Simulation summary

At the ωB97X-D3(BJ) level, gaseous Zr(SiMe3)Cl3⁻ (doublet, anion of: trichloro(trimethylsilyl)zirconium) shows a largest ∠Cl–Zr–Si of 116 deg.
According to ωB97X-D3(BJ), gaseous Zr(SiH3)Cl3⁻ (doublet, anion of: trichloro(silyl)zirconium) has a largest ∠Cl–Zr–Si of 115 deg.